Fe₄CoPt₃ intermetallic [P4/mmm, #123] by HSE06 => DOS near E_F (about ±0.2 eV) 0.368 states/eV per atom, spin polarization around the Fermi energy -47.11 %, highest spin moment of any atom 3.525 μB
Ru9Pt [P-6m2] by LDA => DOS near E_F (about ±0.2 eV) 0.876 states/eV per atom
body-centered cubic platinum by BEEF-vdW => DOS near E_F (about ±0.2 eV) 1.042 states/eV per atom, avg. Fermi velocity v_F 6.416 10⁵ m/s
La₄SbTe₃ [Cmmm, #65] by HSE06 => DOS near E_F (about ±0.2 eV) 0.445 states/eV per atom
Au3Ag4 [Immm], +2.25% uniaxial strain along [100] by PBEsol => DOS near E_F (about ±0.2 eV) 0.253 states/eV per atom, strain energy 1.870 meV per atom, uniaxial stress (tension positive) 1.721 GPa
iron gold antimonide FeAuSb₄ [P2/m, #10], -1.5% equibiaxial strain in (001) by PBEsol => DOS near E_F (about ±0.2 eV) 0.437 states/eV per atom, strain energy 6.217 meV per atom, average in-plane normal stress (+ tensile, − compressive) -3.055 GPa
Hf2Ni2Zn3 [C2/m] by vdW-DF-cx => DOS near E_F (about ±0.2 eV) 0.555 states/eV per atom
lanthanum magnesium nitride La₂MgN₃ [Immm, #71] by PBEsol => DOS near E_F (about ±0.2 eV) 0.868 states/eV per atom
silver sulfide Ag₂S₃ [Immm, #71] by LDA => DOS near E_F (about ±0.2 eV) 0.407 states/eV per atom
niobium boride Nb₃B₄ [Immm, #71], +2% equibiaxial strain in (100) by PBEsol => DOS near E_F (about ±0.2 eV) 0.303 states/eV per atom, strain energy 15.07 meV per atom, average in-plane normal stress (+ tensile, − compressive) 11.38 GPa
ordered Sn₀.₅Si₃.₅C [Cm, #8], +1.6% equibiaxial strain in (001) by LDA => DOS near E_F (about ±0.2 eV) 0.043 states/eV per atom
Hg3SnSe2Te2 [P4/mmm], on the lattice of Pb3SnSe2Te2 by AM05 => DOS near E_F (about ±0.2 eV) 0.461 states/eV per atom
Hg₂Al₃ intermetallic [P-3m1, #164] by r2SCAN+D3(BJ)+SOC => DOS near E_F (about ±0.2 eV) 0.334 states/eV per atom
scandium phosphide [P6₃/mmc, #194] by LDA+U => DOS near E_F (about ±0.2 eV) 0.183 states/eV per atom, avg. Fermi velocity v_F 5.013 10⁵ m/s
TiPd₂Ag₄ intermetallic [C2/m, #12] by WC => DOS near E_F (about ±0.2 eV) 0.480 states/eV per atom
SrY3Mg4 [P4/mmm], on the lattice of SrCa3Mg4 by mBEEF => DOS near E_F (about ±0.2 eV) 0.994 states/eV per atom
ZrPt₇ intermetallic [I4/mmm, #139] by PBEsol => DOS near E_F (about ±0.2 eV) 0.908 states/eV per atom
iron cobalt nitride Fe₃CoN₄ [P-43m, #215], biaxially strained by +1.5% in the (001) plane, cell otherwise fixed by OFR2 => DOS near E_F (about ±0.2 eV) 0.502 states/eV per atom, strain energy 7.544 meV per atom, average in-plane normal stress (+ tensile, − compressive) 8.769 GPa
Sr2RhCdN [P4/mmm], -2% uniaxial strain along [001] by revTPSS => DOS near E_F (about ±0.2 eV) 0.407 states/eV per atom
WMoSi₃C₅ [R3m, #160], -4.5% equibiaxial strain in (0001) by r2SCAN => DOS near E_F (about ±0.2 eV) 0.407 states/eV per atom, strain energy 81.11 meV per atom, average in-plane normal stress (+ tensile, − compressive) -26.59 GPa
hafnium vanadium antimonide HfVSb [I4/mmm, #139] by r2SCAN => DOS near E_F (about ±0.2 eV) 0.510 states/eV per atom
MnAu6Li [C2/m], on the lattice of MnAu6Zn by r2SCAN => DOS near E_F (about ±0.2 eV) 0.301 states/eV per atom, spin polarization around the Fermi energy -14.83 %, highest spin moment of any atom 4.242 μB
ordered Hf₀.₅Zr₀.₅ [P-6m2, #187] by WC => DOS near E_F (about ±0.2 eV) 0.983 states/eV per atom, avg. Fermi velocity v_F 3.002 10⁵ m/s
TaWNiAl [F-43m] by r2SCAN => DOS near E_F (about ±0.2 eV) 0.625 states/eV per atom, avg. Fermi velocity v_F 2.027 10⁵ m/s, isotropic shear modulus μ (Hill approximation) 67.52 GPa, Young's modulus (Voigt–Reuss–Hill average) 182.1 GPa, C11 282.7 GPa, C12 159.8 GPa
NbCoNi intermetallic [Cmcm, #63] by HISS => DOS near E_F (about ±0.2 eV) 0.371 states/eV per atom, isotropic shear modulus μ (Hill approximation) 97.58 GPa, Young's modulus (Voigt–Reuss–Hill average) 259.1 GPa, Poisson's ratio (Voigt–Reuss–Hill average) 0.327, longitudinal acoustic velocity (polycrystalline average) 6.388 km/s, transverse sound velocity v_t of the polycrystalline aggregate 3.236 km/s
Au2Bi3 [P63/mmc] by r2SCAN => DOS near E_F (about ±0.2 eV) 0.447 states/eV per atom, isotropic shear modulus μ (Hill approximation) 4.02 GPa, Young's modulus (Voigt–Reuss–Hill average) 11.85 GPa, C11 81.84 GPa, C12 79.38 GPa, C13 65.39 GPa
FeGeO₂ [P4/nmm, #129] by rev-vdW-DF2 (remark: not the ground state) => DOS near E_F (about ±0.2 eV) 0.551 states/eV per atom, spin polarization around the Fermi energy -61.95 %, highest spin moment of any atom 3.048 μB
Nb3Te [Pm-3n] by WC => DOS near E_F (about ±0.2 eV) 0.540 states/eV per atom
palladium nickel boride Pd₂Ni₃B₂ [C2/m, #12] by r2SCAN => DOS near E_F (about ±0.2 eV) 0.427 states/eV per atom
Ge7Si2C [R3m] by LDA => DOS near E_F (about ±0.2 eV) 0.076 states/eV per atom
Sc₄FeCo intermetallic [P4/mmm, #123] by optPBE-vdW => DOS near E_F (about ±0.2 eV) 0.655 states/eV per atom, spin polarization around the Fermi energy 11.71 %, highest spin moment of any atom 0.768 μB
Ta₇Mo intermetallic [I4/mmm, #139] by LDA => DOS near E_F (about ±0.2 eV) 1.230 states/eV per atom